Calculated properties

## rhombohedral FrKCl2 (R-3m, #166), (11-20) surface, 7.0 Å film
hybrid DFT (HSE06) results
mean distance to the nearest neighbour: 3.219 Å
distance between the film's outermost nuclei: 5.054 Å
shortest distance between two atoms: 3.115 Å

## tetragonal dilithium oxide (P4_2/mnm, #136), N_O center, 1 in 8
WC results
net spin moment of the cell: 1 μB
largest spin moment on one atom: 0.754 μB

## rhombohedral In5GaN6 (R3, #146), O_N center (site 4 of 4), 1 in 12
DFT (r2SCAN) results
lattice constant a: 6.055 Å
lattice constant c: 17.02 Å
mean distance from the doped site to its 4 nearest neighbours: 2.191 Å
change in volume per atom: 1.038 %

## tetragonal Hf2Ni2GaBi (I-42d, #122)
DFT-PBEsol results
volume: 18 Å³ per atom

## tetragonal AgCu2 (I4/mmm, #139), (110) surface, 5.7 Å film
mBEEF results
remark: doubtful: it includes the strain energy of another functional's geometry
surface energy: 1.1 J/m²

## BaAg2Ge2, film with its surfaces parallel to the (100) planes, about 9 Å thick
DFT (LDA) results
remark: doubtful
density of states within about 0.2 eV of the Fermi level: 0.420 states/eV per atom

## tetragonal Pd3Ni (I4/mmm, #139), (100) surface, 5.7 Å film
HSE03 results
remark: doubtful: the cells may be in different spin or electronic states, so their differences needn't come from the stated change
net magnetic moment: 0.5 μB per atom

## monoclinic Sc6N5 (C2/m, #12), (110) surface, 4.5 Å film
hybrid DFT (HSE06) results
calculated band gap: 0.0 eV

## Mg3ZnGa4 (P-1), neutral Mg-on-Ga antisite, 32-atom cell, from the pure elements
hybrid DFT (HSE06) results
remark: doubtful: it includes the strain energy of another functional's geometry
formation energy: 0.2 eV

## orthorhombic WCrB (Pnma, #62), (001) surface, 10.6 Å film
r²SCAN+rVV10 results
work function: 4.6 eV

## trigonal Ga3P2As (P3m1, #156), Ga_i^0 center, 48-atom cell, from the pure elements
AM05 results
remark: doubtful: it includes the strain energy of another functional's geometry
formation energy: 2.5 eV

## orthorhombic SrCaY4O8 (Amm2, #38)
TASK results
remark: doubtful
hole mass (harmonic mean over directions): 1.585 m_e

## trigonal ZrTi2Sn2S10 (P3m1, #156)
HSE06+D3(BJ) results
calculated widest gap near the Fermi level: 1.224 eV
calculated gap between filled and empty levels: 1.224 eV

## tetragonal Sc4TiIr5 (P4/mmm, #123), (110) surface, 4.4 Å film
PBEsol+DMFT results
largest lasting moment of a d shell in the paramagnet: 0.107 μB
largest instantaneous moment of a d shell: 1.549 μB
mass enhancement of the quasiparticles: 1.037

## tetragonal ZrCo4Ge6 (I-42m, #121), (001) surface, 4.3 Å film
DFT-PBEsol results
work function: 5.0 eV

## orthorhombic LaAuZn2Si (Imm2, #44)
SevenNet-0 (machine-learned potential) results
formation energy: -0.6 eV per atom